DFT results

We ran binary-encounter-Bethe (BEB) theory on Hartree-Fock orbitals with an ωB97M-V threshold on gaseous SiH2(CO) (name: carbonyldihydridosilicon) (remark: not checked against measurements) and found that its total electron-impact ionization cross section at 10 eV is 0.268 Å², its total electron-impact ionization cross section at 12 eV is 0.787 Å², its total electron-impact ionization cross section at 15 eV is 1.66 Å², its total electron-impact ionization cross section at 20 eV is 3.11 Å², its total electron-impact ionization cross section at 30 eV is 5.19 Å² and its total electron-impact ionization cross section at 50 eV is 6.67 Å².

When the etch step *AlF2 + HCl(g) → *AlF2-Cl + H (on 1 O) (HCl splitting its H-Cl bond) on a-Al₂O₃ with 7.2 F atoms/nm² (starting bonds around the site's Al atom, in Å: r(Al–F) = 1.65 and 1.72, r(Al–O) = 1.79 and 1.82, lateral cell area 1.11 nm²) is calculated with HSE06-D3(BJ)//r2SCAN+rVV10 (remark: not checked against measurements; one patch of a glass that a learned potential made; one site of one small amorphous model; the surface is metastable, as it has a lower form), the adsorption energy before reaction (negative if bound) is -0.67 eV and the reaction energy (from the separated reactants to the product) is -0.23 eV.

When magnesium and hafnium co-doped AlN, hexagonal BN-like polymorph with planarity enforced, 8.33% and 8.33% of cation sites respectively (zero pressure, one Al₄₀Mg₄Hf₄N₄₈ SQS) is calculated with r2SCAN+rVV10 (remark: not checked against measurements), the energy relative to the wurtzite phase is 145.3 meV per formula unit.

We ran PBEsol on a substitutional S atom (SRu) in Ru (remark: it may have changed its form; this method missed its lab check) and found that its change in formation energy at +1% strain under uniaxial stress along [100] is -16 meV.

We ran PBEsol ΔSCF on r2SCAN+rVV10 geometries on an O atom (in C2H4O2; bonded to C, and to Si of the surface) of reacted acetic acid (turned into C3H7O2 (with CH3 from the slab, on Si)) on amorphous SiO2 with 2.1 OSiMe3 and 2.1 OH per nm² (adsorbed at an areal density of 0.69/nm²) (remark: its lab check passed, but had no case like this; one small patch, and a learned potential made the glass; the surface is metastable, as it has a lower form; other products may be lower) and found that its core-level O 1s binding energy (from the vacuum level of the adsorbate-free surface, calibrated to one measured line) is 536.57 eV and its core-level O 1s binding-energy shift (relative to the substrate's own line) is -0.97 eV.

When InGaZnO4 (R3m) with Y on 25% of the In sites (3.1×10²¹ cm⁻³) (crystal with Ga and Zn in separate layers, periodic array of neutral dopants, at the undoped r2SCAN lattice, no spin-orbit coupling) is calculated with r²SCAN (remark: the same calculation in HSE06 missed its lab check), the calculated change in the band gap on doping (between the host-like band edges) is 0.319 eV.

When a W atom (in F5W; bonded to 5 F, and to 2 O of the surface) of reacted WF6 (split into F5W (on O and Zr) and F (on Zr)) on bare monoclinic ZrO2(-111) (coverage 0.75 per nm²) is calculated with r2SCAN+rVV10 (remark: other products may be lower), the shortest bond length W-F is 1.84 Å, the longest bond length W-F is 2.08 Å, the shortest bond length W-O (to the surface) is 1.88 Å, the longest bond length W-O (to the surface) is 1.95 Å and the height above the adsorbate-free surface's top heavy atom is 1.2 Å.

When the reaction MoO2(C2H5)F* → MoO2(C2H4)F* + H* on Mo(110) is calculated with harmonic transition-state theory on RPBE//rev-vdW-DF2, the log10 of the forward rate constant in s⁻¹ (200 °C) is 6.3, the log10 of the forward rate constant in s⁻¹ (300 °C) is 7.4, the log10 of the forward rate constant in s⁻¹ (400 °C) is 8.2 and the log10 of the backward rate constant in s⁻¹ (300 °C, per site at unit coverages) is 2.3.

When the S_Mo defect in freestanding single-layer 2H-MoS₂ at −2% biaxial strain is calculated with dielectric-dependent range-separated hybrid r2SCAN (remark: such values missed their lab check), the transition level above valence band (+1/0) is 0.57 eV, the transition level below conduction band (+1/0) is 2.44 eV, the transition level relative to the vacuum level (+1/0) is -6.01 eV, the transition level above valence band (0/-1) is 1.78 eV, the transition level below conduction band (0/-1) is 1.23 eV and the transition level relative to the vacuum level (0/-1) is -4.79 eV.

We ran PBEsol on r2SCAN geometries on the inclusion of four hexagonally stacked layers on (111) in AlN (space group F-43m) (both faces together) and found that its step in an electron's potential energy across the fault (going towards the cation face) is 0.959 eV.

We ran r2SCAN+rVV10 on layer-doped Pca21 ZrO₂ (Y cation fraction 6.25%, adjacent cation planes parallel to the ab plane filled in succession, charge compensated by vacancies on 1.56% of the O sublattice) (homogeneous switching via polar/spacer layer exchange, stress-free Zr₃₀Y₂O₆₃ cell) (remark: not checked against measurements) and found that its switching barrier is 30.0 meV per formula unit, its energy of the reversed state relative to the start, with the dopants left in place is 14.3 meV per formula unit and its spontaneous polarization (half the charge switched along c) is 45.4 μC/cm².

We ran a collision-limit estimate on ωB97M(2)//PBE0-D3(BJ) on the gas-phase reaction GeH3(NiPr2) → GeH3 + NiPr2 (remark: not checked against measurements) and found that its log10 of an upper bound on the high-pressure rate constant in s⁻¹ (200 °C) is -13.4, its log10 of an upper bound on the high-pressure rate constant in s⁻¹ (300 °C) is -7.8 and its log10 of an upper bound on the high-pressure rate constant in s⁻¹ (400 °C) is -3.9.

When the gas-phase reaction AlBrI2 → AlBrI + I is calculated with rev-vdW-DF2//PBE0-D3(BJ) (remark: not checked against measurements), the reaction enthalpy at 298 K is 302.5 kJ/mol.

We ran scalar-relativistic MP2 on a pair of neutral Mo and Ir atoms in vacuum (most stable electronic state found, E = 0 for the dissociated atoms) (remark: not checked against measurements) and found that its interaction energy (0.4 Å apart) is 7409.9 eV, its interaction energy (0.45 Å apart) is 5161.8 eV, its interaction energy (0.5 Å apart) is 3646.2 eV, its interaction energy (0.6 Å apart) is 1960.8 eV, its interaction energy (0.7 Å apart) is 1128.3 eV and its interaction energy (0.8 Å apart) is 661.1 eV.

We ran r2SCAN on r2SCAN+rVV10 geometries on a surface Ir atom (bonded to 9 Ir, and to Cl of the adsorbate; 1.2 Å below the adsorbate-free surface's top heavy atom) beside reacted AlMeCl2 (split into AlCl2 (on Ir and O) and CH3 (on O)) on 0.25 ML O(fcc)/Ir(111)-(2×2) (adsorbed at an areal density of 0.98/nm²) (remark: other products may be lower) and found that its Bader charge of Ir (ground state) is 0.05 e and its Bader charge of Ir (with the core hole, counting its charge) is -0.10 e.

We ran r²SCAN on interstitial H in Au (space group Fm-3m) (another low site, H next to 3 Au, 1.73 Å from the nearest ideal Au site) (remark: not checked against measurements) and found that its relative energy (above r2SCAN's most stable site, which has H next to 4 Au; without zero-point energy) is 0.12 eV.

When Ca-doped antipolar orthorhombic Pbca HfO₂ with 3.12% Ca on the cation sites and 1.56% charge-compensating O vacancies on the O sites (-1% biaxial strain relative to the polar phase's (111) plane, lowest-energy orientation for this phase, one Hf₃₁CaO₆₃ SQS cell) is calculated with r2SCAN+rVV10, the effective coordination number of Ca is 5.9, the mean bond length of Ca is 2.289 Å, the effective coordination number of Hf is 6.7, the mean bond length of Hf is 2.125 Å, the effective coordination number of O is 3.4 and the mean bond length of O is 2.126 Å.

When one impact of a neutral 14.3 eV Xe atom on clean Pt(111) (projectile launched 45° from the normal, aimed to miss one top-layer platinum atom by 1.61 Å and another by 1.20 Å, 0 K substrate, depths taken from the highest host atom, negative above it) is calculated with r2SCAN molecular dynamics (remark: one trajectory, not a mean), the gain in potential energy (at 1.3 fs) is -0.07 eV, the gain in potential energy (at 16.5 fs) is -0.10 eV, the gain in potential energy (at 30.6 fs) is -0.12 eV, the gain in potential energy (at 44.7 fs) is -0.03 eV, the gain in potential energy (at 59 fs) is 0.63 eV and the gain in potential energy (at 73.9 fs) is 2.41 eV.

We ran ωB97M-V//ωB97X-D3(BJ) on the gas-phase ion-pair formation e⁻ + GeMe3(NEt2) → GeMe2(NEt2)⁺ + CH3⁻ + e⁻ (remark: not checked against measurements) and found that its thermochemical threshold energy at 0 K is 8.80 eV.

We ran r²SCAN on the P–H complex (P_N–Hᵢ) in GaN (charge -1, Cs symmetry, local vibrational mode: the 3rd highest of 3) and found that its harmonic wavenumber is 1222 cm-1 and its harmonic wavenumber (D in place of the defect's H) is 903 cm-1.

When the reaction 1/2 H2(g) → H(surface) on originally adsorbate-free Ge(100) with buckled dimer rows in p(2×2) order, with 6.3 H nm⁻² added by adsorption (periodic surface cell, 1.28 nm² in area) is calculated with HSE06//r2SCAN+rVV10 (remark: r2SCAN+rVV10 missed its lab check on metals), the mean reaction energy (from zero up to this coverage) is -0.65 eV and the mean reaction energy (from 4.7 per nm² up to this coverage) is -0.69 eV.

When the reaction [C2H3O2]* + Ru(tmm)(CO)3 → [C2H3O2]Ru(tmm)(CO)2* + CO (Ru(tmm)(CO)3 = tricarbonyl(trimethylenemethane)ruthenium) at a full inhibitor layer of acetic acid (bound by AcOH + OH* → C2H3O2* + H2O; 3.4 per nm²) on OH-terminated a-WO₃ (4.1 OH/nm²) as a model for tungsten native oxide (1.46 nm² of surface per supercell) is calculated with r2SCAN+rVV10 (remark: not checked against measurements; an unconfirmed saddle; one patch of a glass that a learned potential made), the transition-state energy (relative to the separated reactants) is 1.23 eV and the activation barrier (from the adsorbed state) is 2.01 eV.

When amorphous Ir35Al65 (melt-quenched, atoms at rest) is calculated with r2SCAN + Kubo-Greenwood on PBEsol geometries (remark: this method missed its lab check on glasses; a learned potential made the glass), the residual resistivity is 239 μΩ cm.

When an O atom (bonded to 1 In, 1 Ga and 1 Zn; 3.74 Å from the defect) at an O vacancy (charge 0; the missing O was bonded to 1 In and 3 Zn; nearest metals Zn at 1.6 Å, In at 1.6 Å, Zn at 2.3 Å, Zn at 3.0 Å and Zn at 3.1 Å) in amorphous InGaZnO₄ with a low mass density of 4.75 g cm⁻³ is calculated with r²SCAN (remark: such values missed their lab check; a learned potential made the glass; includes a lasting rearrangement of the glass), the quadrupole coupling C_Q of ¹⁷O is 4.87 MHz and the field-gradient asymmetry η is 0.38.